Simulation summary

yttrium silver telluride (Y₂AgTe) in Cmcm, (010) face by r²SCAN → E_surf 0.3 J/m^2
Ag₄TeSe₅ in Pm, (111) face by r2SCAN+rVV10 → E_surf 0.4 J/m^2
chromium(II) orthosilicate in Fddd, (111) face by r²SCAN → E_surf 0.8 J/m^2
iron aluminum silicide (Fe₃Al₂Si₄) in Cmcm, (131) face, no spin by r²SCAN → E_surf 2.1 J/m^2
barium antimonate in P3̄1m, (0001) face by r2SCAN+rVV10 (remark: may be polar) → E_surf 2.2 J/m^2
rhenium carbide (Re₂C) in P6₃/mmc, (101̄3) face by r²SCAN → E_surf 4.0 J/m^2
barium scandium oxide (Ba₃Sc₂O₆) in I4/mmm, (001) face by r²SCAN → E_surf 0.6 J/m^2
calcium aluminum antimonide (Ca₅Al₂Sb₆) in Pbam, (010) face by r2SCAN+rVV10 → E_surf 0.8 J/m^2
potassium beryllium selenide (K₂BeSe₂) in Ibam, (010) face by r²SCAN → E_surf 0.2 J/m^2
MgHfO3 in R-3, (0001) surface by r²SCAN → E_surf 1.1 J/m^2
silver zinc indium sulfide (AgZn₂InS₄) in I4̄, (105) face by r²SCAN → E_surf 0.6 J/m^2
barium bismuth oxide (BaBi₂O₄) in C2/m, (601̄) face by r²SCAN → E_surf 0.1 J/m^2
beta-germanium telluride, (111) face by r²SCAN (remark: perhaps lowered by a distortion) → E_surf 0.2 J/m^2
Sc2SbTe in P63/mmc, (10-12) surface by r2SCAN+rVV10 → E_surf 1.0 J/m^2
magnesium iridium oxide (MgIrO₄) in P2/c, (010) face by r²SCAN → E_surf 0.9 J/m^2
Sc₃BO₆ in Pnma, (100) face by r²SCAN → E_surf 1.5 J/m^2